First-principles data

crystal, symmetry, case, functional, remark, result
CsVCl6, C2/m, "(010) surface, 6.9 Å film", r2SCAN meta-GGA, -, surface energy 0.05 J/m²
MoCo3(100) slab, "Pmmn, #59", 8.0 Å thin film, r2SCAN meta-GGA, doubtful, mean distance to the nearest neighbour 2.447 Å; distance between the film's outermost nuclei 6.180 Å; shortest distance between two atoms 2.426 Å
Heusler VRu2Ga(110) slab, -, 8.4 Å thin film, HSE06 hybrid DFT, doubtful: it includes the strain energy of another functional's geometry, surface energy 2.91 J/m²
CaTiF6, -, "(001) surface slab, approximately 8 Å thick", DFT (PBEsol), -, ionization potential 9.53 eV
TiW3, Fm-3m, -, mBEEF, -, density of states within about 0.2 eV of the Fermi level 0.788 states/eV per atom; mean Fermi velocity 5.825 10⁵ m/s
CoNiCu3(11-20) slab, "R3m, #160", 7.4 Å thin film, HSE06 hybrid DFT, doubtful: it includes the strain energy of another functional's geometry, surface energy 1.60 J/m²
YCuSi, "P6_3/mmc, #194", "neutral yttrium interstitial, 24 atoms per supercell", DFT (PBEsol), -, density of states within about 0.4 eV of the Fermi level 0.477 states/eV per atom
Y2ScRh3(100) slab, "Cmmm, #65", 9.4 Å thin film, vdW-DF3-opt1, -, work function 3.90 eV
La2FeZnO6, "R-3, #148", "titanium replacing lanthanum, 1 of 8 replaced", r2SCAN meta-GGA, "doubtful: the cells may differ in a second way, such as a distortion that only some of them made, so their differences needn't come from the stated change", density of states within about 0.4 eV of the Fermi level 0.097 states/eV per atom; spin polarisation near the Fermi level 67.19 %
Ca2Ni3CuSi2, P3m1, "(11-20) surface, 6.0 Å film", HSE12s, -, density of states within about 0.2 eV of the Fermi level 0.441 states/eV per atom
TiMoCu(100) slab, "P4/nmm, #129", 4.7 Å thin film, DFT (PBEsol), -, work function 3.87 eV
GeS2, "Fdd2, #43", "rhodium replacing germanium (site 2 of 2), 1 of 12 replaced", r²SCANh, -, theoretical gap between filled and empty levels 1.141 eV; net spin moment of the cell 1 μB; largest spin moment on one atom 0.392 μB
Sn2Si3C4Ge(010) slab, "Imm2, #44", 6.9 Å thin film, HSE06 hybrid DFT, doubtful: it includes the strain energy of another functional's geometry, surface energy 1.34 J/m²
Sn2SSe2Te, "C2/m, #12", "neutral vacancy on the selenium sublattice, 24-site supercell, all Δμ = 0 relative to the elemental phases", HSE06 hybrid DFT, doubtful: it includes the strain energy of another functional's geometry, formation energy 1.14 eV
Sc2Rh5GaB2, "P4/mbm, #127", "aluminum replacing boron, 1 of 8 replaced", HSE06 hybrid DFT, -, density of states within about 0.4 eV of the Fermi level 0.202 states/eV per atom
Li2AgMnCl6, "P1, #1", -, DFT (PBEsol), -, theoretical gap between filled and empty levels 0.000 eV
Tl3AsSe3(11-20) slab, "R3m, #160", 14.7 Å thin film, r2SCAN meta-GGA, -, ionization potential 4.80 eV
G-phase Ti6Ni7Al16, -, "cadmium replacing aluminum (12-fold site), 1 of 16 replaced", DFT (PBEsol), -, substitution energy 1.60 eV
K2Sn3Te5, C2/m, "(010) surface, 9.0 Å film", DFT (PBEsol), -, ionization potential 4.49 eV
BaTiS4, "C2/c, #15", -, optB86b-vdW, -, theoretical smallest direct gap 1.442 eV
TiTa5Nb2, "I4/mmm, #139", "neutral niobium-on-tantalum antisite defect (next to 8 Ta), 32-site supercell, all Δμ = 0 relative to the elemental phases", DFT (PBEsol), -, formation energy -0.04 eV
FrAu3Se2, "P-3m1, #164", -, DD-r²SCANH, -, theoretical widest gap near the Fermi level 3.460 eV; theoretical gap between filled and empty levels 3.460 eV
Hf2Ta2C3N, "Pmmm, #47", "neutral vacancy on the hafnium sublattice (next to 6 C), 32 atoms per supercell", r2SCAN meta-GGA, -, mean outward shift of the defect site's first shell of neighbours 0.017 Å; largest shift of a host atom 0.072 Å
Rh2AgSe4, "I4_1/amd, #141", "tellurium replacing selenium, 1 of 16 replaced", r²SCAN+SOC, doubtful: it includes the strain energy of another functional's geometry, substitution energy 0.19 eV
CoAsS, "Pmn2_1, #31", "selenium replacing sulfur, 1 of 8 replaced", DFT (PBEsol), -, density of states within about 0.4 eV of the Fermi level 0.166 states/eV per atom
Mg4Ag3Sn, R-3m, "(11-20) surface, 9.5 Å film", HSE06 hybrid DFT, -, theoretical band gap 0.00 eV
Ti3Sn, "Pm-3m, #221", "platinum replacing tin, dopant: Pt, 25%", MGGAC, -, density of states within about 0.4 eV of the Fermi level 1.235 states/eV per atom
SrRh4Ga6, "P-6m2, #187", "neutral gallium interstitial, 33 atoms per supercell", DFT (PBEsol), -, largest shift of a host atom 1.825 Å
MgCdZn4O6, "C2/m, #12", -, DFT (PBEsol), -, hole mass (harmonic mean over directions) 0.992 m_e; shear modulus (Hill average) 65.61 GPa; Young's modulus (Hill average) 173.6 GPa; Poisson's ratio (Hill average) 0.323; longitudinal speed of sound in a polycrystal 6.136 km/s
PtNi3Ge2, "P4mm, #99", -, HSEsol, -, density of states within about 0.4 eV of the Fermi level 0.173 states/eV per atom
Nb8Pd, Fmmm, "(001) surface, 6.9 Å film", r2SCAN meta-GGA, -, theoretical band gap 0.00 eV
La6CoSn2, "P-62m, #189", -, mBEEF, -, density of states within about 0.4 eV of the Fermi level 1.126 states/eV per atom